At the r2SCAN+U level, monoclinic Ca2CoHfO6 (space group P21/c, No. 14) shows a mean atoms-in-molecules (AIM) basin volume for Ca of 11.3 Å³, a mean atoms-in-molecules (AIM) basin volume for Co of 6.6 Å³, a mean atoms-in-molecules (AIM) basin volume for Hf of 9.6 Å³ and a mean atoms-in-molecules (AIM) basin volume for O of 12.4 Å³.
At the DFT-r2SCAN level, cubic YHg (space group Pm-3m, No. 221) shows an enthalpy of formation of -0.6 eV/atom.
At the r2SCAN+rVV10 level, trigonal Cs3RbMo2S8 (space group P-3m1, No. 164) shows a mn* parallel to the (001) plane of 1.6 m₀ and a c-axis electron effective mass of 2.8 m₀.
According to r2SCAN shifted to the HSE06 gap, orthorhombic TlZnRhF6 (space group Imma, No. 74) has a n(0) of 1.70, an ε_inf of 2.88, a n at 589 nm of 1.73, a birefringence Δn at long wavelengths of 0.057, a double refraction for 589 nm light of 0.078 and an Abbe number Vd of 30.